DFT results

Formula  Functional  Remark  Distance from the Nb atom to its nearest neighbour, S (charge +1) [Å]  Bader charge of the Nb atom (charge +1) [e]  Net spin moment (charge 0) [μB]  Distance from the Nb atom to its nearest neighbour, S (charge 0) [Å]  Bader charge of the Nb atom (charge 0) [e]  Net spin moment (charge -1) [μB]
Nb_W-V_S defect pair in a free-standing 2H-WS$_{2}$ monolayer  hybrid DFT (HSE06)  such sites, shapes and spins missed their lab check  2.42  1.54  1  2.42  1.55  0.0